Calculated properties

r²SCAN gives La2Cu2P3 (lanthanum copper phosphide) (C2/m, #12) an average atomic basin volume of lanthanum from Bader analysis of 21.3 Å3, an average atomic basin volume of copper from Bader analysis of 13.9 Å3 and an average atomic basin volume of phosphorus from Bader analysis of 24.0 Å3.

r²SCAN predicts that TlNiUS3 (thallium nickel uranium sulfide) (Cmcm, #63) has an on-site magnetic moment m_Ni of -0.70 μB and an on-site magnetic moment m_U of 1.71 μB.

HSE gives Ba2Cu2HfSe5 (barium copper hafnium selenide) (C2/m, #12) a theoretical electronic band gap of 0.75 eV.

HSE predicts that KAg5Cl8 (potassium silver chloride) (P-1, #2) has a theoretical lowest direct bandgap of 0.61 eV.

r²SCAN+rVV10 gives CsLi2BrCl2 (Cmcm) a m_h* along b of 1.4 mₑ, a hole effective mass along the a axis of 2.9 mₑ and an effective mass of holes in the c direction of 6.2 mₑ.

r²SCAN predicts that La3NiPt8 (Cm) has a 5d-projected electron count per Pt site in the occupied bands of 8.9 and a Pt 5d-band center vs. E_F (occupied states) of -3.41 eV.

r²SCAN+U shifted to the HSE06 gap gives SrBiCoRuO6 (Pc) a static index of refraction (electronic only) of 2.61, a high-frequency dielectric constant of 6.84, a 589 nm refractive index of 3.06, a birefringence in the long-wavelength limit of 0.077, a birefringence at 589 nm of 0.180 and a direct optical absorption onset E_onset at 1 μm⁻¹ of 2.23 eV.

r²SCAN gives CrPt2Si3 (Pmc21) a largest sphere-integrated spin magnetisation of 0.66 μB and an altermagnetic stabilisation energy, min E_other − min E_AM of -8.8 meV per magnetic atom.

r²SCAN gives the Hf-Zr-Ni-Ga compound HfZrNi4Ga2 (P-6m2, #187) a 5d-projected electron count per Hf site in the occupied bands of 3.0, a Hf 5d-band center vs. E_F (occupied states) of -2.59 eV, a 4d-projected electron count per Zr site in the occupied bands of 3.1, a Zr 4d-band center vs. E_F (occupied states) of -2.38 eV, a 3d-projected electron count per Ni site in the occupied bands of 8.8 and a Ni 3d-band center vs. E_F (occupied states) of -2.09 eV.

r²SCAN predicts that CuScHfSe4 (copper scandium hafnium selenide) (Imma, #74) has an elastic modulus c44 of 37.2 GPa, an elastic modulus c55 of 38.0 GPa and an elastic modulus c66 of 22.9 GPa.

r²SCAN+rVV10 predicts that SbO2H5Cl6 (C2/c, #15) has a shear modulus G of 6.0 GPa, an elastic modulus (E) of 15.6 GPa, a Poisson ratio of 0.30, a ρ of 2.57 g/cm3, a bulk modulus of 13.2 GPa and a universal anisotropy index A^U of 1.2.

r²SCAN predicts that AgGa8Al5 (I-4) has a formation energy per atom of 0.12 eV atom⁻¹.

r²SCAN predicts that Sc4SiS3 (I4/mmm, #139) has a bulk modulus B_0 of 97 GPa.

r²SCAN predicts that Ga2Pt2NiMnTi2 (P-4m2, #115) has a Ti–Ni nearest-neighbor distance of 2.65 Å, a Ti–Pt nearest-neighbor distance of 2.65 Å, a Ni–Ga nearest-neighbor distance of 2.67 Å, a Pt–Ga nearest-neighbor distance of 2.67 Å and a Mn–Ga nearest-neighbor distance of 2.72 Å.

r²SCAN gives the Ti-Ta-Fe compound Ti3TaFe8 (R3m, #160) an average partial charge on titanium by Bader partitioning of 1.31 e, an average partial charge on tantalum by Bader partitioning of 0.75 e and an average partial charge on iron by Bader partitioning of -0.58 e.

r²SCAN predicts that BaMg3Ga (P21/m) has an average atomic basin volume of barium from Bader analysis of 32.9 Å3, an average atomic basin volume of magnesium from Bader analysis of 18.3 Å3 and an average atomic basin volume of gallium from Bader analysis of 50.8 Å3.

r²SCAN gives CoNi12Rh3 (P4/mmm) a magnetic moment of 0.91 Bohr magnetons per atom.

r²SCAN gives the Hf-Zr-Zn-Al compound HfZrZnAl (I-4m2, #119) a formation energy per atom of -0.33 eV atom⁻¹.

Experimentally, GeSb4Te7 (amorphous) has an optical gap of 0.5 eV (film, optical transmission). GW (G₀W₀@r²SCAN) gives hexagonal GeSb4Te7 a theoretical electronic band gap of 0.54 eV.

r²SCAN predicts that the Ba-Au-Zn-Al compound Ba2Au4Zn3Al (P-4m2, #115) has a reflection dip wavelength λ_dip of 560 nm and a reflectance at the local minimum of the reflection spectrum of 60 %.

r²SCAN+rVV10 predicts that La5CoSb2 (lanthanum cobalt antimonide) (Pbam, #55) has a 5s-projected electron count per Sb site in the occupied bands of 1.5, a Sb 5s-band center vs. E_F (occupied states) of -9.30 eV, a 5p-projected electron count per Sb site in the occupied bands of 3.7 and a Sb 5p-band center vs. E_F (occupied states) of -2.58 eV.

r²SCAN gives Ti2InS (R3m) a real part of the relative permittivity at 633 nm of 5.5 and an ε_2 at 633 nm of 23.

r²SCAN predicts that ErRh4B4 (P42/nmc) has a lightness (L*) of 77, a CIELAB red-green coordinate a* of 3, a CIELAB b* of -1 and a C* value in CIELAB color space of 3.

r²SCAN+rVV10 gives Ba2GePo2S2 (P21/m) a formation energy per atom of -1.42 eV atom⁻¹.